sodium interstitial in amorphous Zn$_2$SiO$_4$, charge +1, mean over cells / RPA on r2SCAN's orbitals (remark: not checked against measurements; a learned potential made the glass; may be too low, as a lower state was found; from 1 of 2 cells) / change in the 10 Å migration barrier from the lowest site, relative to r2SCAN: 0.02 eV
an extra Cu atom in organosilicate glass (SiCOH) with one methyl group to three Si, charge +1, mean over cells / RPA on r2SCAN's orbitals (remark: not checked against measurements; the glass is a bond-switching model; from 1 of 3 cells) / change in the 10 Å migration barrier from the lowest site, relative to r2SCAN: 0.02 eV
sodium interstitial in amorphous SiO$_2$, charge +1, mean over cells / RPA on r2SCAN's orbitals (remark: not checked against measurements; a learned potential made the glass; from 1 of 4 cells) / change in the 10 Å migration barrier from the lowest site, relative to r2SCAN: 0.00 eV
lithium interstitial in amorphous Y$_2$Si$_2$O$_7$, charge +1, mean over cells / RPA on r2SCAN's orbitals (remark: not checked against measurements; a learned potential made the glass; from 1 of 2 cells) / change in the 10 Å migration barrier from the lowest site, relative to r2SCAN: -0.03 eV
an extra Li atom in hydrogenated amorphous silicon carbonitride (SiCN:H) with 39% H, charge +1, mean over cells / RPA on r2SCAN's orbitals (remark: not checked against measurements; the glass is a bond-switching model; from 1 of 4 cells) / change in the 10 Å migration barrier from the lowest site, relative to r2SCAN: 0.04 eV
lithium interstitial in amorphous ZrO$_2$, charge +1, mean over cells / RPA on r2SCAN's orbitals (remark: not checked against measurements; a learned potential made the glass; from 1 of 3 cells) / change in the 10 Å migration barrier from the lowest site, relative to r2SCAN: 0.04 eV
interstitial Al in a-SiCN:H with 39 at.% H, charge +1, mean over cells / RPA on r2SCAN's orbitals (remark: not checked against measurements; the glass is a bond-switching model; a lower path may be missing; from 1 of 4 cells) / change in the 10 Å migration barrier from the lowest site, relative to r2SCAN: 0.10 eV
aluminum interstitial in amorphous La$_2$O$_3$, charge +3, mean over cells / RPA on r2SCAN's orbitals (remark: not checked against measurements; a learned potential made the glass; may be too low, as a lower state was found; a lower path may be missing; from 1 of 3 cells) / change in the 10 Å migration barrier from the lowest site, relative to r2SCAN: 0.11 eV